compound, case, method, total magnetic moment in charge state +3 [μB], total magnetic moment in charge state +2 [μB], total magnetic moment in charge state +1 [μB], total magnetic moment in charge state 0 [μB], total magnetic moment in charge state -1 [μB], total magnetic moment in charge state -2 [μB]
baddeleyite-type HfO2, complex formed by a missing O atom and F incorporated on the O sublattice, HSE06, 0, 1, 0, 1, 0, 1